{"formula": "trigonal Zn2Au2ZrSc", "sg": "#164", "xc": "r2SCAN", "V_zz at the Sc nucleus [×10²¹ V/m²]": -2.08, "asymmetry parameter of the electric field gradient at Sc": 0.00, "magnitude of e²qQ/h at the Sc site [MHz]": 11.1, "max. NQR freq. (Sc) [MHz]": 2.38, "V_zz at the Zr nucleus [×10²¹ V/m²]": -1.68, "asymmetry parameter of the electric field gradient at Zr": 0.00}
{"formula": "cubic ReTl2Cl6", "sg": "#225", "xc": "r2SCAN+rVV10", "magnetic moment [μB per atom]": 0.00}
{"formula": "Li2In2Se3S", "sg": "C2", "xc": "r2SCAN+rVV10", "sulfur 3p band centre (filled states only, valence band top at zero) [eV]": -1.93}
{"formula": "rhombohedral Na6OBr4", "sg": "#167", "xc": "r2SCAN", "Bader partial charge averaged over Na sites [e]": 0.86, "Bader partial charge averaged over O sites [e]": -1.62, "Bader partial charge averaged over Br sites [e]": -0.89}